Within PBEsol, Cu4In4Mg3Pb3 [C2/m] (75% unlike-species pairs, C2/m ordering) is found to have a density of states within about 0.4 eV of the Fermi energy of 0.361 states/eV per atom.
Within EAM (force field), CuPtNi2Al2 [Amm2] (-1.6% uniaxial strain along [001]) is found to have an atomic volume of 13.2 A^3/atom.
Within r2SCAN, CPtSiSn [Pmm2] is found to have a reflectance at 589 nm of 59.70 %, a 589 nm refractive index of 2.331, an imaginary part of the refractive index at 589 nm of 3.470, a 193 nm refractive index of 1.861 and an imaginary part of the refractive index at 193 nm of 1.822.
Al4Cr [I4/m] was studied in r2SCAN (remark: doubtful: it relaxed to a cell whose proportions differ from the given one's by over 8%), where its density of states within about 0.2 eV of the Fermi energy equals 0.450 states/eV per atom, its spin polarization P close to the Fermi level equals -23.34 % and its maximum atom-resolved spin moment equals 2.653 μ_B.
Within r2SCAN, Cu3La4Rh [Pmm2] is found to have an atomic volume of 24.8 A^3/atom.
Within PET-OMat-S (machine-learned potential), As3Ga4InP2 [Imm2] (-3% uniaxial strain parallel to [010]) is found to have an energy relative to the unstrained structure of 7.141 meV per atom and an applied uniaxial stress (σ > 0 for tension) of -3.293 GPa.
B-O5Ta2 [C2/c] (uniaxial ε_[100] = +2.25%, ε_⊥ = 0) was studied in WC, where its energy relative to the unstrained structure equals 5.662 meV per atom and its applied uniaxial stress (σ > 0 for tension) equals 6.796 GPa.
In experiments on O4TiZr (Pbcn), the refractive index is 2.2 (film, at 500 nm). Within HSE06+BSE, O4TiZr [C2/m] (+3% uniaxial strain parallel to [001]) is found to have a binding energy of the first direct exciton of 0.912 eV, a lowest bright exciton energy of 4.086 eV, an onset of the high-absorption region (α ≥ 10/μm) of 3.954 eV, a reflectance at 589 nm of 15.04 % and a 589 nm refractive index of 2.267.
Nb10Ta [C2/m] (+0.5% (001) biaxial strain) was studied in r2SCAN, where its atomic volume equals 18.0 A^3/atom.
Within PBEsol, CoFeGa2Hf2Ir2 [P-4m2] is found to have a v_t (polycrystal) of 2.292 km/s and an elastic-constant Debye temperature T_D of 314.9 K.
O3TiZn [Pnma] (in the unit cell of CdTiO3) was studied in r2SCAN, where its orientationally averaged effective hole mass (harmonic average) equals 2.138 m_e and its optical transition energy (median) equals 5.383 eV.
Ag3SnTe4 [Pmn21] was studied in HSE06, where its density of states within about 0.4 eV of the Fermi energy equals 0.398 states/eV per atom.